Simulation summary

WTi2O6 (10-10) in #162, TiO2 termination above WO2 | r²SCAN | magnetization integrated within the sphere around each topmost Ti atom 0.61 μB | magnetization integrated within the sphere around each topmost W atom 0.30 μB
RuTiO4 (010) in #65, O termination above TiRuO2 | r²SCAN | magnetization integrated within the sphere around each topmost Ru atom 1.15 μB
Zn5V4 (101) in #139, half a layer of V2Zn termination above VZn2 | r²SCAN | magnetization integrated within the sphere around each topmost V atom 1.95 μB
BaMnB2O5 in P21/c, (100) surface, ending in O over Ba | r2SCAN+U | magnetization integrated within the sphere around each topmost Mn atom 4.11 μB
In2ZrSc (102) in #123, In2ZrSc termination above In2ZrSc | r²SCAN | magnetization integrated within the sphere around each topmost Sc atom 0.42 μB
Co2Ge in Pnma, (210) surface, ending in CoGe over Co | r²SCAN | magnetization integrated within the sphere around each topmost Co atom 1.98 μB
Fe2HfSi2 (100) in #57, Si termination above Fe | r²SCAN | magnetization integrated within the sphere around each topmost Fe atom 2.12 μB
Rb2PuCl5 in Pnma, (110) surface, ending in Cl over Cl | r2SCAN+rVV10 | magnetization integrated within the sphere around each topmost Pu atom 4.68 μB
FeTa2B2 (100) in #127, half a layer of Fe termination above B | r²SCAN | magnetization integrated within the sphere around each topmost Fe atom 2.75 μB
nickel selenate (110) in #63, O termination above Se and 2 O | r2SCAN+U | magnetization integrated within the sphere around each topmost Ni atom 1.67 μB
CuTi2O10P2 (10-2) in #14, O termination above O and Ti | r²SCAN | magnetization integrated within the sphere around each topmost Cu atom 0.61 μB
PbMgEu (101) in #62, Pb termination above Eu | r²SCAN | magnetization integrated within the sphere around each topmost Eu atom 6.95 μB
full-Heusler CrRu2Ge (110), CrRu2Ge termination above CrRu2Ge | r²SCAN | magnetization integrated within the sphere around each topmost Cr atom 2.67 μB
CoB4O7 in Cmcm, (110) surface, ending in BO over 3 O | r2SCAN+U | magnetization integrated within the sphere around each topmost Co atom 2.58 μB
CrScC2 (10-12) in #194, C termination above Cr | r²SCAN | magnetization integrated within the sphere around each topmost Cr atom 2.31 μB
SnCu3F8 (001) in #21, half a layer of CuF2 termination above Cu | r²SCAN | magnetization integrated within the sphere around each topmost Cu atom 0.37 μB
CoCrSi (101) in #62, CrSi termination above Cr | r²SCAN | magnetization integrated within the sphere around each topmost Cr atom 3.05 μB | magnetization integrated within the sphere around each topmost Co atom 1.08 μB
D019 Mn3Ge (10-11), 2 Mn termination above MnGe | r²SCAN | magnetization integrated within the sphere around each topmost Mn atom 3.96 μB
CuNi (10-10) in #194, Ni termination above 2 Cu | r²SCAN | magnetization integrated within the sphere around each topmost Ni atom 0.77 μB
C4H8Cl2NpO3 (001) in #15, HCl termination above H | r2SCAN+rVV10 | magnetization integrated within the sphere around each topmost Np atom 0.79 μB
trirutile-type nickel tantalate (001), half a layer of NiO2 termination above TaO2 | r2SCAN+U | magnetization integrated within the sphere around each topmost Ni atom 1.64 μB
TlZnGd (10-11) in #194, half a layer of Gd termination above Zn | r²SCAN | magnetization integrated within the sphere around each topmost Gd atom 7.28 μB
Rh3Mg2Te (11-20) in #164, Rh3Mg2Te termination above Rh3Mg2Te | r²SCAN | magnetization integrated within the sphere around each topmost Rh atom 0.00 μB
SnNi4U (100) in #216, half a layer of U termination above 2 Ni | r²SCAN | magnetization integrated within the sphere around each topmost U atom 1.91 μB
Gd2NiO4 in I4/mmm, (103) surface, ending in half a plane of O over O and Gd | r2SCAN+U | magnetization integrated within the sphere around each topmost Gd atom 6.81 μB | magnetization integrated within the sphere around each topmost Ni atom 1.54 μB
CuCaBaO3 (11-1) in #12, Ca termination above 2 O | r²SCAN | magnetization integrated within the sphere around each topmost Cu atom 0.29 μB
Zn2Ag2F7 (110) in #227, half a layer of AgZn termination above 2 F | r²SCAN | magnetization integrated within the sphere around each topmost Ag atom 0.48 μB
Ni3Fe5 (110) in #65, half a layer of FeNi termination above Fe | r²SCAN | magnetization integrated within the sphere around each topmost Ni atom 0.89 μB | magnetization integrated within the sphere around each topmost Fe atom 3.09 μB
C3H8Cl5N2NaO2Os (100) in #2, Cl (out of H2ClO) termination above H2O (out of H2ClO) and Cl | r2SCAN+rVV10 | magnetization integrated within the sphere around each topmost Os atom 1.02 μB
CoMg2Y (100) in #2, Mg termination above Y | r²SCAN | magnetization integrated within the sphere around each topmost Co atom 1.49 μB
FeCr2Te4 in C2/m, (100) surface, ending in half a plane of Cr over 2 Te | r²SCAN | magnetization integrated within the sphere around each topmost Cr atom 3.32 μB | magnetization integrated within the sphere around each topmost Fe atom 3.22 μB
Co2Zr2Sc3 (20-1) in #12, Zr termination above Sc | r²SCAN | magnetization integrated within the sphere around each topmost Co atom 0.11 μB